{"formula": "TiSn2", "sg": "I4/mcm, No. 140", "xc": "DFT (r2SCAN)", "mean atomic volume [A^3/atom]": 23.3}
{"formula": "Bi4Te5", "sg": "P4/mmm, No. 123", "xc": "r²SCAN+rVV10", "mean atomic volume [A^3/atom]": 35.2}
{"formula": "Hf5Fe2Cu", "sg": "R-3m, No. 166", "xc": "DFT (r2SCAN)", "remark": "the magnetic order is undecided", "net magnetization [μB/atom]": 0.29}
{"formula": "K2Pt3TiI6Cl6", "sg": "C2/m, No. 12", "case": "start: HSE06", "xc": "derived from G₀W₀@HSE06", "E_g(G0W0) − E_g(HSE06) [eV]": 1.00}